Within WC, Cu2InGaS4 (space group I-4) (remark: doubtful: it includes the strain energy of another functional's geometry) is found to have an enthalpy of mixing ΔH_mix from the I-42d end members CuGaS2 and CuInS2 of 3.667 meV/atom.